Calculated properties

At the r²SCAN level, cubic CuS (cupric sulfide) [F-43m, No. 216] (anion: S) shows a reaction energy for hydrolysis to H2S of 0.68 eV per H₂O. At the r²SCAN level, hexagonal LaRh3B2 [P6/mmm, No. 191] shows an E_form of -0.72 eV per atom.